Calculated properties

1. ErTl2Cl5(011) surface (Pnma, #62): r2SCAN+rVV10 E_surf 0.28 J/m²
2. TmWC2 (Pnma): r2SCAN meta-GGA shear modulus μ 130 GPa, Young's modulus 326 GPa